Calculated properties

Ag1 Al3 In2 Se8 in #81; r2SCAN; average volume per atom 26.6 Å³/atom
Cu2 S3 Si1 in #36, substitutional In impurity at the Si site (In_Si), substituted fraction x = 1/6; r2SCAN; cell length a 11.00 Å; cell parameter along the b axis 6.383 Å; lattice parameter c 6.110 Å; doped-site bond distance d_avg, averaged over the 4 nearest neighbours 2.442 Å; relative change in volume per atom 2.454 %
As2 Ga1 In1 in #26, neutral vacancy on the Ga sublattice (V_Ga), 32-site supercell, all Δμ = 0 relative to the elemental phases; HSE06 (remark: doubtful: it includes the strain energy of another functional's geometry); formation enthalpy 4.19 eV
Al3 In1 La2 Pd4 in #21, neutral In-on-La antisite (In_La), supercell size: 30 atoms; r2SCAN; density of electronic states g(E) within roughly 0.4 eV on either side of the Fermi level 0.550 states/eV per atom
Ir5 Sc4 Ti1 (110) in #123, film thickness 8.7 Å; PBEsol; E_vac − EF 4.26 eV
Ag3PSe4 in Pmn21, Bi substituting for Se (site 1 of 3), 1 in 16; r2SCAN (remark: doubtful); energy of substitution 1.30 eV
Ca1 Hg1 I2 in #166; HSE06; average volume per atom 48.4 Å³/atom
Ba1 In1 Rh2 (10-10) in #166, film thickness 5.3 Å; r2SCAN; average nearest-neighbor distance ⟨dNN⟩ 2.629 Å; height difference between the highest and lowest nuclei in the film 3.346 Å; shortest interatomic distance 2.477 Å